Simulation summary

compound, space group, case, functional, remark, result
ferroelectric Pca2_1 ZrO2(001) film sandwiched between Ti-terminated TiN(111) electrodes under short-circuit conditions, -, "8 cation planes thick, rock-salt TiN strained to fit the film, abrupt single-domain model, polarization counted from cubic fluorite, with 1 O removed for each outermost cation at its top interface, polarized toward the top interface, at the interface that the polarization points away from", r2SCAN+rVV10, not checked against measurements; the film became distorted at an interface, distance between the film's outermost cation plane and the first electrode plane 2.77 angstrom; intralayer buckling of the electrode's 1st layer 0.17 angstrom; area-normalized Bader charge of the adjacent half-electrode 5.96 e/nm²; average atoms-in-molecules (AIM) charge q(O) of the film's outermost oxygen -1.41 e; z(outermost O) − z(outermost cations) in the film (z pointing outward) 1.62 angstrom
"N–H scission of adsorbed N,N'-dimethylacetamidine to adsorbed N,N'-dimethylacetamidinate and adsorbed H on Al/Ru-terminated RuAl(110)", -, "HMe-amd: N,N'-dimethylacetamidine, Me-amd: N,N'-dimethylacetamidinate", RPBE//rev-vdW-DF2, -, transition-state energy relative to the adsorbed reactant 0.60 eV; energy of the activated complex relative to the reactant in the gas phase 0.17 eV
zinc-blende SiGe, F-43m, "Co on Si's site, an ordered alloy, charge -2, spin 3/2, about Td symmetry, nucleus: Si with 4 Ge at 2.39 to 2.40 Å, 7.86 Å from the atom with the most spin, mean of 12 alike", r2SCAN on HSE06 geometries, the isotropic part lacks core polarization, ²⁹Si a_iso -2.39 MHz; axial component b of the ²⁹Si hyperfine tensor (A∥ = a + 2b) -0.33 MHz
an N vacancy near the interface of Si3N4 on GaN(1-100), -, "1.6 Å into the GaN from interface 2, at a site bonded to 4 Ga", HSE06 hybrid DFT, one site in one model; this method missed its lab check, "isotropic Ga-69 hyperfine coupling constant of the atom with the largest spin density, charge state +2 193.4 MHz"
bare (-111) surface of monoclinic ZrO2, -, "C atom (bonded to H, O and 2 C) of intact adsorbed AlMe2(OiPr), coverage 0.75 per nm²", HSE06 ΔSCF on r2SCAN+rVV10 geometries, not checked against measurements, "C 1s binding energy shift relative to C bonded to H, O and 2 C in gas-phase AlMe2(OiPr) -0.30 eV"
Si diffusion along the coincidence interface of W(001) with TiN(001), -, "matched at 8:9 surface cells, rotated by 45°, TiN strained by -0.2% and -0.2%", r2SCAN meta-GGA, this method missed its lab check; an idealized interface, "[010] diffusion activation energy, migration plus any defect formation 3.57 eV; [-100] diffusion activation energy, migration plus any defect formation 3.46 eV; activation energy in the easiest direction minus the bulk value -1.79 eV; activation energy of the triple product sδD_gb minus that of bulk diffusion (easiest direction) -3.70 eV"
Mg/W co-doped tetragonal Hf0.5Zr0.5O2 (P42/nmc) with 3.12% Mg and 3.12% W on the cation sites, -, "stress-free, one quasi-random Hf15Zr15MgWO64 cell", HSE06 on r2SCAN+rVV10 geometries, the same calculation in r2SCAN+rVV10 missed its lab check, energy referenced to the polar Pca21 structure 37.7 meV per formula unit
"La/H co-doped ZrO2 (antipolar o-phase, Pbca, 3.12% La on cation sites, 1.56% H on anion sites)", -, "stress-free, one quasi-random Zr31LaO63H cell", r2SCAN+rVV10, -, effective coordination number around H 2.9; average bond distance of H to its bonded neighbors 2.117 angstrom
a single Ni adatom on bare InP(110), -, -, r2SCAN+rVV10, "the adatom is metastable, as it's lower once it enters or rearranges the surface; it lies within the top layers, so is no ordinary adatom", "shortest interatomic distance to P at the equilibrium adsorption site (lowest in energy) 2.21 angstrom; elevation above the unadsorbed surface's outermost atom at the energetically lowest site -0.85 angstrom; QTAIM (Bader) charge at the minimum-energy site 0.00 e; abs(ms) of the adatom from Hirshfeld partitioning, lowest-energy adsorption site 0.00 Bohr magnetons"
first saddle point along the Si–O bond-breaking path for Si(OH)2F-OSi(OH)3 (SiO2 cluster model) + F⁻ in water, -, "4 further explicit waters, etchant at 1 mol/L, associative path; at this point: Si-F forms", ωB97M-V/SMD//B3LYP-D4, -, Wiberg bond order between the central Si and the leaving O 0.71; IAO partial charge of the central Si 1.98 e; IAO atomic charge on the departing O atom -1.02 e; Wiberg index of the developing Si···F bond 0.18
a bilayer of PtSSe (S-Pt-Se from the bottom) on PtSe2 midway between AbC AbC and AbC BcA stacking, -, "sites lettered from the bottom, anions in capitals, strained to a common lattice", DFT-LDA, not checked against measurements, energy difference ΔE from the AbC AbC configuration 123.00 meV per unit cell; vdW gap d_vdW (atomic plane to atomic plane) 2.798 angstrom; potential step (top vacuum minus bottom vacuum) 439.5 mV
Si-H bond scission in Si(SiH3)F2-H by F⁻ and NH4⁺ in aqueous solution (model of silicon), -, "3 further explicit waters, etchant at 1 mol/L, its parts already together, associative path", r2SCAN-D4/SMD//B3LYP-D4, this method missed its lab check, "ΔG‡(25 °C, largest rise from reactants or any earlier minimum, incl. off-path) 70.7 kJ mol⁻¹; lg(k/s⁻¹) per bond from Eyring theory at 25 °C and c(preassociated etchant) = 1 mol/L 0.4"